Calculations on the band of the antisymmetric Si-O stretch of O bonded to two Si (the higher in wavenumber of 2 such; one mode per cell) at the reacting site after the step O-H* + O-SiCl3* → (O)2SiCl2* + HCl (earlier: SiCl4 binds at O-H and loses Cl as HCl) on amorphous SiO2 with 4.1 OH per nm² (1.5 nm² cell) with GGA-PBEsol (remark: not checked against measurements; one small patch, and a learned potential made the glass; the product may have lower forms; rough, from few k-points) yield an IR intensity per cell summed over both in-plane directions of 260 km/mol.

Calculations on the band of the bend of GeH bonded to Ge and two Si (2 modes per cell) at the reacting site before the step Cl* + H* → HCl(g) (at two bonded surface atoms (Ge-Cl and Ge-H)) on Si(110) covered with hydrogen except at the reacting site (1.3 nm² surface cell) with rev-vdW-DF2 (remark: not checked against measurements) yield an IR intensity per cell from the dynamic dipole normal to the surface of 1.2 km/mol.